Calculated properties

Task: estimate the MS0 result for cubic perovskite BaMoO$_{3}$.
Answer: density of states within about 0.4 eV of the Fermi energy 0.400 states/eV per atom

Q: What does PET-OMat-S (machine-learned potential) give for FeNi$_{2}$Te$_{4}$ (C2/m, no. 12) (at 7.5 GPa)?
A: The atomic volume is 19 Å^3/atom.

Q: What does DFT (LDA) give for ordered In$_{2}$SnSe$_{0.5}$S$_{0.5}$ (I-4, no. 82)?
A: The ω$_{max}$(Γ) of the simulation cell is 231.1 cm⁻¹ and the mixing enthalpy with respect to I-42d In$_{2}$SnSe and I-42d In$_{2}$SnS is 1.191 meV per atom.

Q: What does DFT-r2SCAN give for GaAlNAs (P222$_{1}$, no. 17) (-1% biaxial strain in the (010) plane)?
A: The cell parameter a is 4.979 Å, the cell parameter along the b axis is 5.096 Å, the lattice parameter c is 5.014 Å, the mass density is 4.846 g cm⁻³, the mean distance to the closest neighbouring atom is 2.090 Å and the shortest Ga–X distance (X in the first shell) is 2.087 Å.

Q: What does DFT-r2SCAN give for MoRu$_{3}$Si$_{2}$ (P4/mmm, no. 123)?
A: The frequency of the lowest Γ-point optical mode (negative values denote imaginary frequencies) is 77.56 cm⁻¹.

Task: estimate the DFT-PBEsol result for ordered KNa$_{0.5}$Li$_{0.5}$Te (P-4m2, no. 115).
Answer: average electron effective mass 0.22 m₀

Q: What does DFT-HSE06 give for CaInVF$_{6}$ (P312, no. 149) (-1.5% uniaxial strain along [0001])?
A: The computed band gap E$_{g}$ is 3.4 eV.

Task: estimate the BLYP result for PtAg2Cu3 (P2/m).
Answer: atomic volume 15 Å^3/atom

Q: What does PET-OMAD-S (machine-learned potential) give for Mg$_{4}$O$_{3}$F$_{2}$ (C2/m, no. 12) (remark: without LO-TO splitting)?
A: The top zone-centre optical mode is 586 cm⁻¹.

Task: estimate the DFT (LDA) result for VTaP$_{2}$ (Pmc2$_{1}$, no. 26).
Answer: atomic volume 14 Å^3/atom

Q: What does r2SCAN+D4 give for C$_{4}$O$_{6}$ (P2$_{1}$/c, no. 14) (at 8 GPa)?
A: The computed E$_{g}$^dir is 3.979 eV.

Task: estimate the PBEsol+DMFT result for Mo$_{3}$S$_{2}$Se$_{3}$Te (Cm, no. 8).
Answer: largest local d moment surviving at long times in the paramagnet 0.070 μ_B and maximum short-time (τ = 0) d-shell moment 1.757 μ_B

Task: estimate the DFT-PBEsol result for ordered Hf$_{0.75}$Ti$_{0.25}$O$_{2}$ (C2/m, no. 12).
Answer: formation energy from the elements -3.4 eV/atom

Task: estimate the DFT-PBEsol result for Na3In2GaO6 (P-31m) (+1% uniaxial strain along [0001]).
Answer: frequency of the lowest Γ-point optical mode (negative values denote imaginary frequencies) 76.42 cm⁻¹, average high-frequency dielectric constant 3.842, zero-frequency electronic refractive index (directional average) 1.960 and birefringence Δn (n$_{e}$ − n$_{o}$) -0.223

Q: What does DFT (LDA) give for ordered InP$_{0.5}$Sb$_{0.5}$ (R3m, no. 160)?
A: The bulk modulus B is 56 GPa.

Task: estimate the DFT-r2SCAN result for Ca2Zn4S5Se (P3m1).
Answer: hole effective mass m$_{h}$* harmonically averaged over directions 0.502 m₀